Computed values

HfScZn₄ (P6₃mc) by GGA-PBEsol (remark: without LO-TO splitting) => highest zone-center phonon 269 cm⁻¹
V₆PdGa (Pm-3) by MACE-MPA-0 (machine-learned potential) (remark: without LO-TO splitting) => highest zone-center phonon 175 cm⁻¹
TaMoCo₅Cu (P4/mmm) by MACE-MPA-0 (machine-learned potential) (remark: without LO-TO splitting) => highest zone-center phonon 240 cm⁻¹
RbKPb2Bi2 (P3m1) by GGA-PBEsol (remark: without LO-TO splitting) => highest zone-center phonon 122 cm⁻¹